HSE06 on r²SCAN geometries predicts that a Ga atom (bonded to 4 O; 3.54 Å from the defect) at interstitial H (charge -1; as a hydroxyl; nearest metals Zn at 2.4 Å, Zn at 2.4 Å, Ga at 2.5 Å, In at 2.9 Å and Ga at 2.9 Å) in amorphous InGaZnO4 of low density (5.53 g/cm³) (remark: such values missed their lab check; a learned potential made the glass; metals trap two of the electrons, and in HSE06 such forms are almost never as stable as charge +1; includes a lasting rearrangement of the glass) has a C_Q(⁷¹Ga) of 14.0 MHz.